Ru(C2H5)Cl3 adsorbed on Ru(0001) by rev-vdW-DF2 -> shortest Ru_ads–Ru_surf distance 2.53 Å, minimum adsorbate–surface Cl–Ru distance 2.42 Å, max. Ru-C bond length (adsorbate) 2.43 Å, carbon–carbon bond length in the adsorbate 1.51 Å, Ru–H bond length in the adsorbate 2.00 Å, C–H bond length in the adsorbate 1.15 Å